Simulation summary

r2SCAN+rVV10 gives triclinic NiY6Br10 (No. 2) a B_0 of 24 GPa. DFT-r2SCAN predicts that Y2Au3ZnAl4 (P-4m2) has a B_0 of 107 GPa.